crystal & space group & system & theory & computed band gap [eV] \\
\hline
ordered PdTe$_{0.5}$Se$_{0.5}$S & - & 2D sheet, under an in-plane biaxial strain of -1% & GGA-PBEsol & 1.28 \\
Li$_2$MnF$_6$ (lithium hexafluoromanganate(IV)) & P4$_2$/mnm, tetragonal & - & r²SCAN+rVV10 & 3.15 \\
SnPtS2Se2 & P3m1 & - & HSE06@PBE & 1.06 \\
NaMnO$_2$ (sodium manganese dioxide) & P$\bar{1}$, triclinic & - & r²SCAN & 1.94 \\